Calculated properties

[optB88-vdW//rev-vdW-DF2] reaction NH3* + Cl* → NH2* + HCl* on the Mo(111) surface (remark: the same calculation in rev-vdW-DF2 missed its lab check; freeing the products takes more than this barrier; a reactant or product has no intact minimum): activation energy relative to the separately adsorbed reactants = 1.78 eV
[HSE06 ΔSCF on r2SCAN geometries] InGaZnO4 (P2/m), interstitial H next to interstitial O, Ga and Zn ordered in rows, charge +1, on the O site with 1 Ga at 1.94 Å and 3 In at 2.21 to 2.23 Å, atom: Ga with 5 O at 1.86 to 2.11 Å, 2.4 Å from the defect (remark: such values missed their lab check, which had only other elements): EB(Ga 2p) − EB(Ga 2p, perfect crystal) = 0.64 eV
[r2SCAN+rVV10//rev-vdW-DF2] Rh(C2H4)2Cp adsorbed on Rh(111) precovered with 3.8 NH per nm², 1.57 nm² surface supercell (remark: the same calculation in rev-vdW-DF2 missed its lab check on clean surfaces; the slab's lower magnetic state isn't used): formation energy (against Rh(C2H4)2Cp(g)) = -1.21 eV, adsorption energy difference from the bare surface (positive if weaker) = 0.57 eV
[optB88-vdW//rev-vdW-DF2] the reaction SiF3N(CH3)2* → N(CH3)2* + SiF3* on Si-terminated C54-TiSi2(111) (remark: not checked against measurements): surface reaction energy ΔE, each adsorbate in its own cell = -0.21 eV
[RPBE//r2SCAN+rVV10] bulk solid ZrO2 (P21/c), etch reaction ZrO2(s) + 4 Hacac(g) → Zr(acac)4(g) + 2 H2O(g) (remark: only r2SCAN+rVV10 has a lab check's verdict): ΔE_rxn per atom removed (overall reaction) = 0.42 eV
[transition-state theory on ωB97M-V//r2SCAN+rVV10] amorphous HfO2 surface bearing 6.7 OH groups per nm², reaction O-H* + Hf(OtBu)4 → O-Hf(OtBu)3* + tBuOH (Hf(OtBu)4 = tetrakis(tert-butoxo)hafnium) at a full inhibitor layer of ethanol (bound by EtOH + OH* → C2H5O* + H2O; 5.9 per nm²), in-plane cell area 1.19 nm², pressure of the gas 10 Pa (remark: not checked against measurements; a lower path may exist; crowded by its periodic images; from a constrained structure, not a true saddle; one patch of a glass that a learned potential made; the final products' energy is unknown; with estimated vibrations): base-10 logarithm of the per-site net rate in s⁻¹ at 150 °C, assuming no competing reactions = -57.2, base-10 logarithm of the per-site net rate in s⁻¹ at 250 °C, assuming no competing reactions = -47.9, base-10 logarithm of the per-site net rate in s⁻¹ at 350 °C, assuming no competing reactions = -41.5
[r2SCAN-D4//ωB97X-D3(BJ)] dissociative electron attachment to gas-phase ReI3 yielding I⁻ and ReI2 (remark: not checked against measurements): thermochemical threshold at 0 K = -0.69 eV
[PBE0-D3(BJ)//ωB97X-D3(BJ)] the gas-phase dissociative ionization e⁻ + PMe2Ph → PMe2 + Ph⁺ + 2 e⁻ (remark: not checked against measurements): thermochemical threshold at 0 K = 11.71 eV